We ran DFT (LDA) on CaO (P63/mmc) (-0.75% biaxial strain in the (0001) plane) and found that its energy relative to the unstrained cell is 1.409 meV/atom and its mean in-plane stress, positive in tension is -2.359 GPa.